| compound | symmetry | case | method | result |
|---|---|---|---|---|
| Pt2PdMn3 | P3m1 | spins alternating (11-20) planes | v2-sregTM | density of states within about 0.4 eV of the Fermi level 0.773 states/eV per atom; largest spin moment on one atom 3.605 μB |
| BaSr2CaMg4Co4Ge8 | I4/mmm | - | GGA-PBEsol | density of states within about 0.4 eV of the Fermi level 0.604 states/eV per atom |
| La-Co-Ni-Pt compound La<sub>2</sub>Co<sub>2</sub>NiPt | Pmma | Pmma-type order, 0% pairs of dissimilar atoms | r²SCAN | density of states within about 0.4 eV of the Fermi level 0.744 states/eV per atom; spin polarisation near the Fermi level -27.04 %; largest spin moment on one atom 1.670 μB |
| titanium niobium molybdenum sulfide Ti<sub>2</sub>NbMoS<sub>8</sub> | Pmm2 | uniaxial [100] strain of +2% | rev-vdW-DF2 | density of states within about 0.4 eV of the Fermi level 0.512 states/eV per atom; energy relative to the unstrained cell 3.164 meV/atom; uniaxial stress, positive in tension 2.913 GPa |
| Ni3PdPt4Pb4 | I4mm | +1.5% biaxial strain in the (100) plane | TM | density of states within about 0.4 eV of the Fermi level 0.790 states/eV per atom |
| Ga<sub>7</sub>N<sub>3</sub>As<sub>4</sub> | R3m | - | r²SCAN | density of states within about 0.4 eV of the Fermi level 0.057 states/eV per atom |
| NiAl | Pmmn | - | r²SCAN | density of states within about 0.4 eV of the Fermi level 0.439 states/eV per atom; energy relative to the CsCl type structure 69.39 meV/atom |
| W-Ir-Rh-Al compound W<sub>2</sub>IrRh<sub>3</sub>Al<sub>2</sub> | Cmmm | - | HSE06 | density of states within about 0.4 eV of the Fermi level 0.221 states/eV per atom |